ramsdellite manganese dioxide (Pnma, No. 62) | r²SCAN | average spin moment per Mn atom including induced moments: 2.9 μ_B